Within GGA-PBEsol, wurtzite-type AlN with lithium substituted on 4.17% and titanium on 8.33% of the cation sites (zero pressure, one Al₄₂Ti₄Li₂N₄₈ SQS) is found to have an open-circuit longitudinal sound velocity along the c axis of 9.99 km s⁻¹.
Within HSE06 on r²SCAN+rVV10 geometries, AlN (wurtzite), B content 4.17% of cation sites ((0001) film, ε_xx = ε_yy = +2%, single SQS cell (Al₄₆B₂N₄₈)) (remark: this method missed its lab check) is found to have a calculated band gap E_g (counting any defect levels) of 5.25 eV.
H2 adsorbed on a full inhibitor layer of butylphosphonic acid (bound by BuPO3H2 + OH* → PC4H10O3* + H2O; 5.4 per nm²) on amorphous Al₂O₃ with 7.2×10¹⁴ OH/cm² (1.11 nm² supercell, gas pressure 10 Pa) was studied in transition-state theory on rev-vdW-DF2//r²SCAN+rVV10 (remark: r2SCAN+rVV10 missed its lab check on layers' densities and losses; one patch of a glass that a learned potential made; the reference surface relaxed to a lower form; the slab has a lower form), where its log10 of the equilibrium fractional coverage by the intact molecule at 250 °C, ignoring reactions equals -7.6.
Within r²SCAN on r²SCAN+rVV10 geometries, a surface Ga atom (bonded to 4 O, and to O of the adsorbate; 2.2 Å below the adsorbate-free surface's top heavy atom) beside intact adsorbed RuO4 on bare amorphous InGaZnO4 (coverage 0.86 per nm²) (remark: one small patch, and a learned potential made the glass) is found to have an initial-state Bader charge of Ga (no core hole) of 1.94 e and a Bader atomic charge q(Ga) in the core-hole final state, hole charge counted of 2.33 e.
A C atom (in CO; bonded to O, and to 3 Cu of the surface) of reacted Fe(CO)5 (split into C4FeO4 (on Cu) and CO (on Cu)) on bare Cu(111) (coverage 1.14 per nm²) was studied in PBEsol ΔSCF on r²SCAN+rVV10 geometries (remark: its lab check passed, but had no case like this; other products may be lower), where its E_B(C 1s) (E_F = 0, calibrated to one experimental line) equals 285.80 eV.
A surface Si atom (bonded to 3 Si, and to O of the adsorbate; 0.5 Å below the adsorbate-free surface's top heavy atom) beside intact adsorbed W(CO)6 on Si(100)-p(2×2) (clean, buckled dimers) (θ = 0.85 nm⁻²) was studied in r²SCAN+rVV10 (remark: at best metastable, as a reacted form is lower), where its shortest Si–Si bond length equals 2.33 Å, its maximum bond distance r_max(Si–Si) equals 2.35 Å and its d(Si–O_ads) equals 1.83 Å.
Within r²SCAN, interstitial In in a-Si:H with 10 at.% H (charge: +1, configurational average over supercells) (remark: a learned potential made the glass) is found to have a total magnetic moment in the initial state of migration of 0 μ_B, a shortest interatomic distance to In in the initial state of migration of 2.71 Å and an elastic strain energy of the glass network at the start of migration of 1.46 eV.
Within optB88-vdW//r²SCAN+rVV10, the reaction O-[C3H9Si]* + CoCp2 → O-Co(C5H5)* + [C3H9Si]C5H5 (CoCp2 = bis(cyclopentadienyl)cobalt) at a full inhibitor layer of (dimethylamino)trimethylsilane (bound by SiMe3(NMe2) + H* → SiC3H9* + C2H7N; 0.7 per nm²) on methylated amorphous SiO₂ with 2.8 Si-CH₃/nm² and 1.4 OH/nm² (model of SiOCH) (1.45 nm² supercell) (remark: not checked against measurements; its electronic state is in doubt; one patch of a glass that a learned potential made; the slab may have a lower form) is found to have a reaction energy from the separated reactants to the separated products of 2.25 eV.
Within r²SCAN+rVV10, a single Rh adatom at a close-packed step of Mo(110) (remark: this method missed its lab check on metal adatoms; the slab's magnetism may be an artefact) is found to have a step-foot adsorption energy, E_ads = E(slab+atom) − E(slab) − E(atom) of -6.272 eV.
Within GGA-PBEsol, orthorhombic Pca2_1 ZrO₂ with Y and Ga on 6.25% and 6.25% of the cation sites and compensating V_O on 3.12% of the O sites (zero pressure, one Zr₂₈Y₂Ga₂O₆₂ SQS) (remark: not checked against measurements) is found to have a lattice parameter a of 5.240 Å, a b-axis lattice parameter of 5.073 Å and a unit-cell parameter c of 5.084 Å.
CH₃CCH* → CH₃CC* + H* on Ru(0001) was studied in rev-vdW-DF2 (remark: not checked against measurements), where its ΔE_r (each adsorbed species calculated separately) equals -0.12 eV.
Within LAK on r²SCAN geometries, an In atom (bonded to 6 O; 3.58 Å from the defect) at an O vacancy (charge +2; the missing O was bonded to 1 In and 2 Ga; nearest metals In at 2.1 Å, Ga at 2.6 Å, Ga at 2.7 Å, Zn at 3.2 Å and In at 3.3 Å) in amorphous In-Ga-Zn oxide (In:Ga:Zn = 2:1:1) (remark: such values missed their lab check, which had only other elements; a learned potential made the glass) is found to have a C_Q (e²qQ/h) of ¹¹⁵In of 122 MHz.
Within DD-r²SCAN, interstitial W in wurtzite GaN (space group P63mc) (in its lowest form at each charge) (remark: not checked against measurements) is found to have an algebraically smallest eigenvalue of P_ij, the elastic dipole tensor, in the +4 charge state with E_F at the valence-band edge (positive if the crystal expands) of 17.7 eV, a middle of the three eigenvalues of the elastic dipole P, charge state q = +4, Fermi level pinned at the VBM, P > 0 for expansion of 33.7 eV and a P_1 in the +4 charge state for E_F = E_v (elastic dipole principal values ordered P_1 ≥ P_2 ≥ P_3, positive for dilatation of the crystal) of 35.2 eV.
gaseous MoH3⁺ (quintet, rearranged, cation of: molybdenum trihydride) was studied in ωB97X-D3(BJ), where its shortest Mo–H distance equals 1.665 Å.
Within ωB97M-V/SMD//B3LYP-D4, the cleavage of the Si–O bond in the Hf silicate model cluster Si(OH)₃-OHf(OH)₃ by aqueous HF₂⁻ (with 3 extra explicit water molecules and 1 M etchant, via an associative route) (remark: this method missed its lab check; includes the metal's uptake of water; the metal may hold too few waters; forms with a further bridge, which can be much lower, were left out) is found to have an electronic energy of the pre-reaction complex with respect to the separated reactants of -154.3 kJ mol⁻¹, a TS1 electronic energy relative to infinitely separated reactants (Si-F bond forming, H transferring) of -92.1 kJ mol⁻¹, a ΔE_el(separated reactants → intermediate adduct) of -129.6 kJ mol⁻¹, a relative electronic energy of TS2 (Si-O scission, separated reactants as zero) of -120.8 kJ mol⁻¹ and an E_el(product complex) − E_el(separated reactants) of -161.2 kJ mol⁻¹.
Within r²SCAN-D4//ωB97X-D3(BJ), the gas-phase dissociative electron attachment e⁻ + SnH2(CF3) → SnH(CF3) + H⁻ (remark: not checked against measurements) is found to have a thermodynamic energy threshold E_thr at 0 K of 1.33 eV.
Within transition-state theory on PBE0-D3(BJ), the gas-phase reaction AsH2(NHMe) → AsH3 + HN=CH2 (remark: not checked against measurements) is found to have a log10 of the high-pressure-limit unimolecular rate constant k∞ in s⁻¹ at 200 °C of -15.9, a log10 of the high-pressure-limit unimolecular rate constant k∞ in s⁻¹ at 300 °C of -10.8 and a log10 of the high-pressure-limit unimolecular rate constant k∞ in s⁻¹ at 400 °C of -7.2.
Within r²SCAN+rVV10, cluster of 2 Ru atoms on Ir(111) (prior to any reaction with the substrate) (remark: this method missed its lab check) is found to have an energy of the heaped or upright form less the flat-lying form of 2.60 eV.
An O atom (bonded to 4 Zn at 1.96 to 2.06 Å) in a-In-Zn-O (cation ratio In:Zn = 1:5) (pristine, quenched model 2) was studied in LAK on r²SCAN geometries (remark: such values missed their lab check; a learned potential made the glass), where its ¹⁷O quadrupole coupling constant (C_Q) equals 2.66 MHz.
Within HSE, an Al atom (bonded to 4 O at 1.81 to 1.95 Å and 1 N at 1.95 Å; 1.0 Å into the amorphous Al2O3 from the interface at the N face (000-1) of Al0.25Ga0.75N) in a stack of Al₂O₃/Al₀.₂₅Ga₀.₇₅N(0001) (remark: one small model of the interface; the glass has partly ordered) is found to have a ground-state Al partial charge from intrinsic atomic orbitals of 1.26 e.
the reaction Ta((CH3)3CN)(N(CH3)2)3* → Ta(N(CH3)2)3* + (CH3)3CN* on Al-terminated Al3Ta(110) was studied in harmonic transition-state theory on r²SCAN+rVV10//rev-vdW-DF2 (remark: the same calculation in rev-vdW-DF2 missed its lab check on barriers), where its log10 of the rate constant of the forward reaction in s⁻¹ at 200 °C equals -4.5, its log10 of the rate constant of the forward reaction in s⁻¹ at 300 °C equals -1.5, its log10 of the rate constant of the forward reaction in s⁻¹ at 400 °C equals 0.6, its log10 of the reverse rate constant in s⁻¹ at 300 °C, per site at unit coverages equals -4.3 and its log10 of the reactive sticking coefficient at 300 °C equals -0.8.
Within transition-state theory on optB88-vdW//r²SCAN+rVV10, the reaction O-H* + HfCl4 → O-HfCl3* + HCl at a full inhibitor layer of aniline (bound by aniline + OH* → C6H6N* + H2O; 4.2 per nm²), less one molecule per cell, on amorphous HfO₂ with 6.7×10¹⁴ OH/cm² (1.19 nm² supercell, gas pressure 10 Pa) (remark: not checked against measurements; from a constrained structure, not a true saddle; one patch of a glass that a learned potential made; the top may be a constrained point on the way into the layer; with estimated vibrations) is found to have a log10 of the net turnover frequency in s⁻¹ at 150 °C, neglecting competing reactions of 3.5, a log10 of the net turnover frequency in s⁻¹ at 250 °C, neglecting competing reactions of 2.6 and a log10 of the net turnover frequency in s⁻¹ at 350 °C, neglecting competing reactions of 2.0.
MoCl₅ on clean MgO(100) (adsorbed as the whole molecule, 0.71 per square nanometre) was studied in HSE06-D3//r²SCAN+rVV10 (remark: not checked against measurements; a bond of the surface opens), where its adsorption energy, negative when adsorption is favourable equals -3.27 eV.
The initial uptake of HfCl4 after the inhibitor 1,3-diisopropylimidazol-2-ylidene (100 Pa; a layer with a one-molecule gap in each cell wherever it stays) on bare W(110) against amorphous Si₃N₄ having 4.3 NH₂ and 4.3 NH sites per nm² (p_precursor = 10 Pa) was studied in transition-state theory on r²SCAN+rVV10 (no better than guessing on published processes) (remark: this method missed its lab check on sticking probabilities; first steps on ideal surfaces, not a film's selectivity; one patch of a glass that a learned potential made; the slab has a lower form; this approach missed its lab check on selectivity; uptake on Si3N4 may be too high; uptake on W(110) may be too high), where its log10(R_W(110)/R_Si₃N₄) for uptake at 150 °C equals 0.0, its log10(R_W(110)/R_Si₃N₄) for uptake at 250 °C equals 0.0 and its log10(R_W(110)/R_Si₃N₄) for uptake at 350 °C equals 0.0.